Compound, Space group, System, Functional, Result
BaNiSi, Cmce, -, MACE-MPA-0 (machine-learned potential), lowest optical-branch frequency at the BZ center (negative for an imaginary mode) 43.67 1/cm
Ti8C2N3, C2/m, "(110) slab, thickness t = 10.2 Å", DFT-PBEsol, γ_surf 2.66 J/m²
Sc4N2Se3, C2/m, "(010) surface, 5.5 Å film", DFT (LDA), computed VBM–CBM gap 0.43 eV
GeSi11, C222, -, DFT-HSE06, computed maximum bandgap in the neighbourhood of the Fermi energy 1.106 eV; computed energy separation between the highest filled and lowest empty states 1.106 eV
InScO3, R3m, "(11-20) slab, thickness t = 5.1 Å", DFT-r2SCAN, electron affinity 3.78 eV
CeCoSb2, P4/nmm, "(100) slab, thickness t = 8.6 Å", DFT (LDA), "near-Fermi-level density of states (DOS, window half-width ≈ 0.2 eV) 1.266 states/eV per atom; largest local spin magnetic moment μ_spin 0.000 μB"
Co3Ga, Pm-3m, -, DFT (LDA), magnetic moment 0.95 Bohr magnetons per atom
Lu2O2Se, P-3m1, "(11-20) slab, thickness t = 5.6 Å", TM, electron affinity 2.75 eV
ZrPdAg, I4mm, "(110) slab, thickness t = 12.3 Å", PET-OMAD-S (machine-learned potential), γ_surf 1.46 J/m²
Cu2HgSiSe2Te2, C2, "sulfur at the tellurium position, 1-in-8 replacement", DFT-r2SCAN, computed energy separation between the highest filled and lowest empty states 0.199 eV
delafossite YCuO2, R-3m, "manganese at the copper position, 1-in-7 replacement", DFT-PBEsol, net spin magnetisation per cell 4 μB; largest local spin magnetic moment μ_spin 3.376 μB
Ca2PdZn3Al4, P-4m2, "neutral Al vacancy (site 1 of 3), 30-atom cell, from the pure elements", DFT-PBEsol, formation energy E_f 1.75 eV